Simulation summary

a-SiO2 (4.1 OH/nm²), band of the Si-O stretch of O bonded to Hf and Si (the lower in wavenumber of 2 such; one mode per cell) at the reacting site after the step O-H* + O-Hf(OH)3* → (O)2Hf(OH)2* + H2O (earlier: HfCl4 binds at O-H and loses Cl as HCl, then H2O replaces the grafted group's Cl with OH, releasing HCl (three times)), supercell cross-section 1.5 nm²
functional: rev-vdW-DF2
remark: such values missed their lab check in r2SCAN+rVV10; one small patch, and a learned potential made the glass; the product may have lower forms
harmonic normal-mode frequency: 959 cm⁻¹

clean m-HfO2(001), N atom (bonded to 2 C and Hf, and to Hf of the surface; N-C 1.47 to 1.48 Å, N-Hf 2.52 Å, N-surface Hf 2.18 Å) of intact adsorbed HfCp(NMe2)3, surface coverage 0.95 nm⁻²
functional: r2SCAN ΔSCF on r2SCAN+rVV10 geometries
remark: not checked against measurements; the surface is metastable, as it has a lower form; partly dissociated, with a bond stretched by over 18%; a bond of the surface opens
core-level shift of N 1s, referenced to N bonded to 2 C and Hf in isolated HfCp(NMe2)3, mean of 3 such atoms: 0.71 eV
initial-state contribution to the N 1s core-level binding-energy shift relative to N bonded to 2 C and Hf in gaseous HfCp(NMe2)3, averaged over 3 such atoms: 1.76 eV
screening contribution to the N 1s binding-energy shift relative to N bonded to 2 C and Hf in cyclopentadienyltris(dimethylamido)hafnium vapour, averaged over 3 such atoms: -1.05 eV